DFT results

Crystal, Space group, Functional, Computed band gap [eV]
ordered Si₀.₂₅Ge₀.₇₅O₂, "C2/m, monoclinic", r²SCAN+SOC, 3.2